Calculated properties

## clean Mo(110) surface, surface Mo atom (bonded to H and 10 Mo; level with the adsorbate-free surface's top heavy atom; one of 2 alike) beside reacted Mo(C6H6)2 (split into C12H11Mo (on Mo) and H (on Mo)), adsorption density 0.89 nm⁻²
r²SCAN on r²SCAN+rVV10 geometries results
remark: other products may be lower
Mo Bader charge (ground state): 0.11 e
Mo Bader charge (core-hole state, incl. hole charge): -0.33 e